Computed values

At the BLYP level, Na8Tl2ClF7Br2 (space group Pm) shows a direction-averaged hole mass mh (harmonic mean) of 0.787 m0.

At the r2SCAN meta-GGA level, an Al dopant on a Si site (site 9 of 9) in CSi3 (space group Pm) (1 in 18) shows a D(E) averaged from about 0.4 eV below to about 0.4 eV above EF of 0.098 states/eV per atom.